Simulation summary

Within GFN1-xTB (tight binding), Si6CGe5 (space group P3m1) (at 2 GPa) is found to have a density of states N(E) averaged over approximately EF ± 0.4 eV of 0.095 states/eV per atom.